First-principles data

Calculations on Au on Al's site in Al8SbAs7 (F-43m) (an ordered alloy, on the 16e site with 3 As + 1 Sb neighbours at a mean 2.49 Å) with HSE06 yield a ZPL energy for electron capture by the 0 charge state of 1.10 eV, an E_rel (e⁻ capture at q = 0) of 0.13 eV, a ⟨ħω⟩ (e⁻ capture, initial q = 0) of 34 meV, a lower bound on the electron–phonon coupling strength (Huang–Rhys S) for electron capture at defect charge 0 of 3.9, a classical electron capture barrier for charge state 0 of 1.79 eV and a peak photon energy emitted if electron capture by the 0 charge state is radiative of 0.97 eV.